DFT results

BaMg4Pd (Pmma), neutral Mg_Pd, 24-atom cell, chemical potentials of the pure elements by HSE (remark: doubtful: it includes the strain energy of another functional's geometry) => defect formation enthalpy ΔHf 2.4 eV
Mg9AgIn2 (P4/mmm), neutral Ag_In, 48-atom cell, chemical potentials of the pure elements by r2SCAN+rVV10 (remark: doubtful: it includes the strain energy of another functional's geometry) => defect formation enthalpy ΔHf 0.3 eV